[r2SCAN meta-GGA] baddeleyite-type hafnium oxide, Sn(Hf)–V(O) complex, on the O site with 3 Hf neighbours at a mean 2.08 Å, net spin 0 μB at charge +2 and 1 μB at charge +1, in a metastable form at charge +1 (remark: one charge is never the lowest (negative U); such values missed their lab check): relaxation energy (charge +2, from the geometry of charge +1) = 1.50 eV, Huang Rhys factor (charge +2, from the geometry of charge +1) = 49, effective phonon energy (charge +2, along the +2/+1 configuration coordinate) = 27 meV, relaxation energy (charge +1, from the geometry of charge +2) = 1.42 eV, Huang Rhys factor (charge +1, from the geometry of charge +2) = 46, effective phonon energy (charge +1, along the +2/+1 configuration coordinate) = 27 meV